DFT results

| crystal | space group | case | theory | calculated band-gap energy [eV] |
|---|---|---|---|---|
| C14H18Au2Cl4N2 | C2/m | (001) biaxial strain, ε = +1.5% | HSE06+D3 | 2.75 |
| Ca2IN2 | C2/c | - | BLYP | 0.00 |
| N8Nb3Rb4Ta | P-4 | - | hybrid DFT (HSE06) | 2.91 |
| Ag2MoTe4 | I-42m | - | LMBJ | 0.29 |
| HNaSe | P4/nmm | - | r2SCAN+D3(BJ) | 2.96 |
| CoRh2Sr2 | Immm | - | PBEsol+DMFT | 0.00 |
| TaNiGe | P4/nmm | - | MS-PBEl | 0.00 |
| Nb5Sn2V | P-4m2 | - | hybrid DFT (HSE06) | 0.00 |
| Au2BaS3SeSn | P1 | - | hybrid DFT (HSE06) | 1.38 |
| Ag2O6PV | C2/m | - | M06-SX | 3.96 |
| B5Bi2P2Sb | R3m | - | HISS+SOC | 0.57 |
| BeMgTe4Zn2 | P3m1 | - | WC | 1.62 |